Computed values

Crystal & Symmetry & Method & Sizes of the largest moments within atomic spheres (Fe) [μB] & Sizes of the largest moments within atomic spheres (O) [μB] \\
\hline
Sr$_{2}$FeInO$_{5}$ & Cmc2$_{1}$, #36 & HSE06 & 3.76 & 0.21 \\